Computed values

At the one-shot HSE06 on r²SCAN+rVV10 orbitals and geometries level, a freestanding ZrO2 thin film with (111) surfaces and 5 cation layers derived from the cubic P-43m structure (biaxial strain -4.5%, clean termination, constrained to the original symmetry) (remark: this method missed its lab check; keeps its phase only while its symmetry is held; the k-mesh can miss a band edge) shows an ionisation energy I from bulk Ev at the surface with positive bound charge of 8.55 eV and an ionization energy from the bulk VBM at the negative polar surface of 8.19 eV.
At the HSE06 on r²SCAN geometries level, an In atom (neighbours O at 2.05, 2.08, 2.09 and 2.13 Å; H at 2.33 Å; nearest metal Ga at 3.08 Å; 2.27 Å from the defect) at an O vacancy holding one H (charge 0; as H on metal; the missing O was bonded to 2 In and 1 Ga; nearest metals Ga at 1.8 Å, In at 2.3 Å, Zn at 2.9 Å, In at 3.0 Å and Ga at 3.1 Å) in a-InGaZnO4 (low density, 4.75 g/cc) (remark: not checked against measurements; a learned potential made the glass; this method's Ga and In couplings were 30 to 70% too small in two measured radicals; the isotropic part lacks core polarization; this form is never the stable one in HSE06) shows an a_iso(¹¹⁵In) of 74.7 MHz, a weakest principal hyperfine coupling to the indium-115 nucleus of 72.8 MHz, a ¹¹⁵In hyperfine interaction along the principal axis of second-strongest coupling of 73.2 MHz and an A_max(¹¹⁵In) (hyperfine principal value of largest magnitude) of 78.0 MHz.
At the RPBE//r²SCAN+rVV10 level, the etch step *TiF + HF(g) → *TiF-F + H (on 1 O) (HF splitting its H-F bond) on fluorinated TiO2(anatase)(001), 4.7 nm⁻² terminal F (in-plane supercell area: 1.28 nm2) (remark: not checked against measurements) shows an adsorption energy of the reactant in the initial state, negative when bound of 0.20 eV and a reaction energy referenced to the separated reactants of -0.31 eV.
At the HISS level, a Ge vacancy with added H near the interface of pseudomorphic Si0.5Ge0.5 on Si(001) (3.5 Å into the Si0.5Ge0.5 from interface 1) (remark: one site in one model; not checked against measurements) shows an energy gain on capture of a free H atom (positive if bound) without change of the charge state -1 of 2.97 eV, an energy gain on capture of a free H atom (positive if bound) without change of the charge state -2 of 2.79 eV, an E_bind(H) (isolated-atom reference, exothermic positive, EF at midgap of Si0.5Ge0.5) of 3.11 eV and an energy cost of removing the bound H as a free atom with EF at the conduction band edge of Si0.5Ge0.5 of 2.79 eV.